Task: estimate the HSEsol result for orthorhombic Al2PAs (100) (Pmn2_1, No. 31) (slab thickness = 7.9 Å).
Answer: E_vac − E_CBM 4.22 eV

Q: What does PBEsol give for the (10-10) surface of SnPb2SeTe2 (P-3m1) (7.7 Å film)?
A: The E_vac − E_CBM is 4.25 eV.

Task: estimate the HSE06@PBE result for wurtzite SiGe (10-10) (16.9 Å layer with hydrogen surface passivation) (remark: doubtful: the k-mesh, or the interpolation on it, may be too coarse).
Answer: E_vac − E_CBM 3.34 eV

Q: What does PBE+D3(BJ) give for a 2D sheet of monoclinic InGaSe2 (Cm, No. 8) (2L) (remark: doubtful)?
A: The E_vac − E_CBM is 4.42 eV.

Q: What does rVV10 give for a 2D sheet of monoclinic Sn4Se5S3 (Cm, No. 8) (2L) (remark: doubtful)?
A: The E_vac − E_CBM is 5.39 eV.

Task: estimate the LDA result for trigonal In2AlSb2As (11-20) (P3m1, No. 156) (slab thickness = 8.9 Å).
Answer: E_vac − E_CBM 4.07 eV

Q: What does PBEsol give for the (001) surface of InI (Cmcm) (11.7 Å film)?
A: The E_vac − E_CBM is 3.69 eV.

Q: What does PBE give for a sheet of CdTeMoO6 (P-421m) (1 layer)?
A: The E_vac − E_CBM is 4.65 eV.

Q: What does PBE give for monoclinic TaNbO5 (010) (Cm, No. 8) (slab thickness = 7.7 Å)?
A: The E_vac − E_CBM is 4.01 eV.

Q: What does HSE06@PBE give for orthorhombic Cd2SSe (100) (Pmn2_1, No. 31) (slab thickness = 8.4 Å)?
A: The E_vac − E_CBM is 4.14 eV.

Q: What does HSEsol give for tetragonal BeO (001) (P4_2/mnm, No. 136) (slab thickness = 4.0 Å)?
A: The E_vac − E_CBM is 1.61 eV.
Measurements on BeO (P63mc) find an electron affinity of 1.5 eV.

Task: estimate the PW91 result for monoclinic PbZnS2 (010) (Cm, No. 8) (slab thickness = 7.6 Å) (remark: doubtful: the cells may differ in a second way, such as a distortion that only some of them made, so their differences needn't come from the stated change).
Answer: E_vac − E_CBM 3.23 eV

Task: estimate the HSE06@PBE result for rhombohedral ZnSiN2 (11-20) (R3m, No. 160) (slab thickness = 7.7 Å).
Answer: E_vac − E_CBM 3.99 eV

Task: estimate the PBE result for monoclinic LiSbSe2 (010) (P2_1/m, No. 11) (slab thickness = 11.5 Å).
Answer: E_vac − E_CBM 4.44 eV

Task: estimate the AM05 result for a sheet of Bi2Te3 (R-3m) (1 layer).
Answer: E_vac − E_CBM 4.25 eV
In the lab, Bi2Te3 (R-3m) shows an electron affinity of 5.2 eV.

Task: estimate the WC result for the (111) surface of vacancy-ordered double perovskite Rb2SnBr6 (Fm-3m) (12.3 Å film).
Answer: E_vac − E_CBM 4.81 eV

Q: What does LDA give for fluorite-type SrF2 (110) (slab thickness = 12.0 Å)?
A: The E_vac − E_CBM is 1.06 eV.

Task: estimate the PBE result for a sheet of Bi2Te2Se (R-3m) (1 layer).
Answer: E_vac − E_CBM 4.44 eV

Task: estimate the WC result for monoclinic LiCuO2 (100) (C2/m, No. 12) (slab thickness = 7.5 Å).
Answer: E_vac − E_CBM 5.82 eV

Q: What does rSCAN give for a 2D sheet of tolbachite (CuCl2) (2L)?
A: The E_vac − E_CBM is 6.45 eV.

Q: What does r2SCAN+rVV10 give for a 2D sheet of 4H-SnS2 (P6_3mc, No. 186) (2L)?
A: The E_vac − E_CBM is 5.28 eV.
In experiments on SnS2 (P-3m1), the electron affinity is 4.24 eV.

Q: What does rev-vdW-DF2 give for a 2D sheet of monoclinic W2Se3S (Cm, No. 8) (thickness 1 layer)?
A: The E_vac − E_CBM is 3.80 eV.

Q: What does PBEsol give for a slab cut parallel to the (001) plane of ZrO2 (slab thickness of about 8 Å)?
A: The E_vac − E_CBM is 2.17 eV.

Q: What does rVV10 give for a 2D sheet of rhombohedral NiBr2 (R-3m, No. 166) (2L)?
A: The E_vac − E_CBM is 5.42 eV.